oxygen interstitial (O_i) in a-In-Ga-Zn-O with In:Ga:Zn = 1:3:6, at a site where it rests at charge 0 as a peroxide ion, with O bonded to Ga at 2.25 Å, In at 2.27 Å, and O bonded to Ga at 1.92 Å, Zn at 2.03 Å, Zn at 2.27 Å; HISS (remark: a learned potential made the glass; not checked against measurements, and a related check on crystals missed; one site in one model); transition level (−2/0) below E_c 1.42 eV; transition level (−2/0) above E_v 2.12 eV
a-Al2O3 with a surface OH coverage of 7.2 per nm², tricarbonyl(trimethylenemethane)ruthenium adsorbed on a full inhibitor layer of aniline (bound by aniline + OH* → C6H6N* + H2O; 4.5 per nm²), less one molecule per cell,, surface cell area 1.11 nm²; optB88-vdW//r2SCAN+rVV10 (remark: not checked against measurements; one patch of a glass that a learned potential made; the slab has a lower form); adsorption energy for molecular (undissociated) adsorption, negative if favourable -0.67 eV
an O vacancy in amorphous In-Ga-Zn oxide (In:Ga:Zn = 1:1:2), 162-atom sample no. 7; HSE06 (relaxed in HSE06) (remark: a learned potential made the glass; not checked against measurements; the RPA puts such levels lower in energy); E_c − E(+2/0), lowest-energy site for each charge state -0.08 eV
freestanding (100)-oriented rutile GeO2 (P42/mnm) film 8 cation layers thick, adsorbate-free; PBEsol on r2SCAN+rVV10 geometries (remark: not checked against measurements); E_surf (mean of both faces) 1.0 J/m^2; energy relative to bulk rutile (P42/mnm) 204.5 meV per cation; vacuum-level difference ΔE_vac between the two sides (absolute value) 0.00 eV
low-density amorphous InGaZnO4 (5.24 g/cm³), In atom (with a share of the trapped electrons; neighbours O at 2.06 and 2.15 Å; H at 1.89 Å; nearest metal In at 2.76 Å; 1.55 Å from the defect) at an O vacancy holding one H (charge -1; as H on metal; the missing O was bonded to 2 In and 2 Zn; nearest metals In at 1.5 Å, In at 2.1 Å, Zn at 2.5 Å, Zn at 2.6 Å and Ga at 3.9 Å); HSE06 ΔSCF on r2SCAN geometries (remark: not checked against measurements; a learned potential made the glass; metals trap two of the electrons, and in HSE06 such forms are almost never as stable as charge +1; without the cell's charged background, about 0.2 eV higher per unit of positive charge); ΔE_B(In 3d) with respect to the pristine-film In average 0.48 eV
uncovered (111) face of CoSi2 with a terminal silicon–cobalt–silicon trilayer, surface Si atom (bonded to 3 Co and 3 Si, and to F of the adsorbate; 0.1 Å below the adsorbate-free surface's top heavy atom) beside reacted CF3 (split into CF2 (on Co and Si) and F (on Si)), 0.91 nm⁻² coverage; r2SCAN ΔSCF on r2SCAN+rVV10 geometries (remark: its lab check passed, but had no case like this; other products may be lower); Si 2p3/2 core-level binding energy relative to E_F (calibrated against one experimental peak) 99.75 eV; Si 2p3/2 binding energy shift relative to the substrate peak 0.36 eV; Si 2p3/2 CLS in the initial-state approximation, relative to the substrate peak 0.23 eV; ΔBE_final(Si 2p3/2) vs. substrate peak 0.13 eV
dissociation of adsorbed CH3CHC(O)CCHC into adsorbed CH2CHC(O)CCHC and H on Mo(110); harmonic transition-state theory on RPBE//rev-vdW-DF2; lg(k_fwd/s⁻¹) at 200 °C 9.8; lg(k_fwd/s⁻¹) at 300 °C 10.3; lg(k_fwd/s⁻¹) at 400 °C 10.7; log10 of the reverse rate coefficient in s⁻¹ per surface site at 300 °C, for unit coverages of the reacting species 6.8
WOF2 adsorbed on Si-terminated tetragonal WSi2(112); optB88-vdW//rev-vdW-DF2 (remark: the same calculation in rev-vdW-DF2 missed its lab check on binding energies; some starts fell apart, so it may be short-lived); adsorption Gibbs free energy ΔG_ads(T, p) at T = 200 °C and p = 10 Pa, harmonic approximation -1.97 eV; adsorption Gibbs free energy ΔG_ads(T, p) at T = 300 °C and p = 10 Pa, harmonic approximation -1.68 eV; adsorption Gibbs free energy ΔG_ads(T, p) at T = 400 °C and p = 10 Pa, harmonic approximation -1.40 eV
a free-standing (210) film of 7 cation layers cut from antipolar orthorhombic (Pbca) HfO2, indexed on a 10.0 × 5.2 × 5.0 Å cell, bare; LDA on r2SCAN+rVV10 geometries (remark: not checked against measurements); E_surf (mean of both faces) 2.0 J/m^2; energy difference E − E_m (m: bulk monoclinic P21/c phase) 677.0 meV per cation; ΔE_bulk of the parent phase relative to the m-phase (P21/c) 28.9 meV per cation; vacuum-level difference ΔE_vac between the two sides (absolute value) 0.11 eV
neutral V atom interacting with a neutral Os atom in vacuum, lowest-energy state found, with respect to the isolated atoms; scalar-relativistic Hartree-Fock (remark: not checked against measurements); V(r = 0.7 Å) 681.7 eV; V(r = 0.8 Å) 385.2 eV; V(r = 0.9 Å) 223.5 eV
(001) face of silicon (2×1 structure, rest of the surface covered with H), band of the Ge-Si stretch of SiH3 bonded to Ge (one mode per cell) at the reacting site after the step SiH3CH3(g) → SiH3* + CH3* (at neighbouring atoms of two dimers in one row (bare Ge and bare Ge)), 2.4 nm² surface cell; GGA-PBEsol (remark: not checked against measurements; the product may have lower forms); infrared intensity I_⊥ (per cell, field perpendicular to the surface plane) 0.0 km/mol
interstitial O2 in amorphous In-Zn-O (In:Zn = 2:1), at a site beside a void where it rests at charge 0 as a triplet O2 molecule, with O bonded to Zn at 2.18 Å, In at 2.62 Å, and O bonded to In at 2.59 Å; HSE06 (relaxed in HSE06) (remark: a learned potential made the glass; not checked against measurements, and a related check on crystals missed; one site in one model; includes a lasting rearrangement of the glass); acceptor level (−1/0) below E_c 0.94 eV; double acceptor level (−2/−1) below E_c -0.02 eV
BPSG (Si28B6P4O75 model, Si:B:P = 14:3:2), one H2 molecule, transition-state geometry, one cell's bottleneck, ring composition 7 Si, 1 B, 3 P, 11 O, center 2.42 Å from the nearest unperturbed host atom, shortest guest–host distance 2.25 Å (H–O); r2SCAN+rVV10 (remark: the glass is a bond-switching model); molecular Bader charge 0.00 e; guest molecule bond length 0.744 angstrom; maximum displacement magnitude among the glass matrix atoms 0.27 angstrom; strain energy of the glass network 0.06 eV
non-crystalline SiCN hydrogenated to 21 at.% H (cell formula Si46N32C26H28), reaction Si-C + NH3 → Si-NH2 + H-C of one molecule with one Si-C bond, at a representative 1.91 Å Si–C bond, with the attacked Si coordinated by 2 N and 2 C, and the leaving C by 4 Si at 98°, 118° and 137° to that bond; PBE0-D3(BJ) on r2SCAN+rVV10 geometries (remark: not checked against measurements; the glass is a bond-switching model; this glass's gap and easiest reactions may be those of defects); encounter complex energy relative to the infinitely separated molecule and glass -0.54 eV
tetragonal TaNi3, cell and coordinates from the r²SCAN meta-GGA; PBEsol + Boltzmann transport with a constant mean free path (remark: not checked against measurements); transverse orbital magnetoresistance Δρ/ρ at Bλ = 100 T nm (averaged over three axes) 0.18 %; transverse orbital magnetoresistance Δρ/ρ at Bλ = 1000 T nm (averaged over three axes) 12 %; longitudinal Lorentz-force magnetoresistance Δρ/ρ_0 (three-axis mean, B × mean free path = 100 T nm) 0.16 %; longitudinal Lorentz-force magnetoresistance Δρ/ρ_0 (three-axis mean, B × mean free path = 1000 T nm) 11 %
bare Ru(0001) slab, N atom (in C10H24N3W; bonded to C and W, and to Ru of the surface; one of 2 alike) of reacted W(NtBu)2(NMe2)2 (split into C10H24N3W (on Ru) and C2H6N (on Ru)), 0.63 nm⁻² coverage; r2SCAN ΔSCF on r2SCAN+rVV10 geometries (remark: not checked against measurements; other products may be lower); core-level N 1s binding-energy shift (relative to N bonded to C and W in gaseous W(NtBu)2(NMe2)2, after adding the adsorbate-free surface's work function) -0.04 eV; initial-state part of the N 1s shift (relative to N bonded to C and W in gaseous W(NtBu)2(NMe2)2, after adding the adsorbate-free surface's work function) 2.17 eV; final-state (screening) part of the N 1s shift (relative to N bonded to C and W in gaseous W(NtBu)2(NMe2)2, after adding the adsorbate-free surface's work function) -2.21 eV